Computed values

rev-vdW-DF2 gives K<sub>4</sub>NCl (space group P-6m2, hexagonal) (remark: doubtful) a mean density of states in a window of roughly ±0.2 eV centred on E<sub>F</sub> of 0.178 states/eV per atom.
DFT (PBE) gives NiAg<sub>2</sub>Al<sub>5</sub> (space group Pmm2, orthorhombic) (+1.2% biaxial strain in the (001) plane) a mean density of states in a window of roughly ±0.2 eV centred on E<sub>F</sub> of 0.336 states/eV per atom.
PW91 predicts that cubic perovskite PbVO<sub>3</sub> has a mean density of states in a window of roughly ±0.2 eV centred on E<sub>F</sub> of 0.369 states/eV per atom.
PW91 predicts that Co<sub>3</sub>NiCu<sub>4</sub> (space group C2, monoclinic) (+1% biaxial strain in the (100) plane) has a mean density of states in a window of roughly ±0.2 eV centred on E<sub>F</sub> of 1.025 states/eV per atom, a spin polarization around the Fermi energy of -68.92 % and a maximum site-projected spin moment of 1.614 Bohr magnetons.